When P<sub>Si</sub> in La<sub>4</sub>SiAs<sub>2</sub>Se (P2/m) (25% P doping) is calculated with r2SCAN+SOC (remark: doubtful: the average over energy may be far from the value at the Fermi level itself, and can even change the other way), the density of states within about 0.4 eV of the Fermi level is 0.214 states/eV per atom.
When the (010) surface of Cd<sub>2</sub>SeTe (Cm) (4.5 Å thick) is calculated with DFT (PBEsol), the surface energy is 0.23 J/m².
When Mn substituting for Ag in Ag2HgSnSe2Te2 (C2) (1 in 8) is calculated with hybrid DFT (HSE06) (remark: doubtful: the moment doesn't fit the electron count, so bands are partly filled on this k-mesh), the theoretical widest gap near the Fermi level is 0.233 eV, the theoretical gap between filled and empty levels is 0.000 eV, the net spin moment of the cell is 4.5 μB and the largest spin moment on one atom is 4.553 μB.
We ran r2SCAN+SOC on Ga substituting for Pb (site 5 of 5) in Pb5Sn2Se2Te5 (Cm) (1 in 15) (remark: doubtful: it includes the strain energy of another functional's geometry) and found that its substitution energy is 0.78 eV.